Calculations on the second transition state in the aqueous cleavage of the Ge-F bond of [GeF4-F]⁻ by acid hydrolysis with H3O⁺ (3 further explicit waters, etchant at 1 mol/L, associative path; at this point: Ge-F breaks and 2 H transfers) with B3LYP-D4/C-PCM yield a Ge–F distance to the leaving group of 2.673 Å and an imag. freq. (abs. value) of 64 1/cm.
Calculations on gaseous GeF3 with PBE0-D3(BJ) yield a r(Ge-F) between the central atom and the ligand of 1.717 Å, an IAO atomic charge at the Ge centre of 1.53 e and a Bader charge of the central Ge atom of 2.05 e.
With PBE0-D3(BJ), we obtain for gaseous GeF4(thf) (thf: tetrahydrofuran) a r(Ge-F) between the central atom and the ligand of 1.715 Å, a r(Ge-O) between the central atom and the ligand of 2.112 Å, an IAO atomic charge at the Ge centre of 1.95 e and a Bader charge of the central Ge atom of 2.73 e.
Calculations on gaseous GeF(NH2)2 (name: diamidofluorogermanium) with ωB97X-D3(BJ) yield an interatomic distance d(Ge-F) of 1.763 Å, a central atom–ligand distance d(Ge–N) of 1.832 Å, a smallest ∠(F–Ge–N) of 102 deg, a widest F–Ge–N angle of 112 deg and a θ(N–Ge–N) of 105 deg.